{"formula": "atomic O overlayer on Ru(0001)", "case": "O coverage of 15.7 atoms/nm²", "xc": "RPBE on rescaled rev-vdW-DF2 geometries", "remark": "the same calculation in rev-vdW-DF2 missed its lab check on pure metals", "mean adsorption energy per O atom (O taken from gaseous H2O minus H2, negative if exothermic) [eV]": 0.49}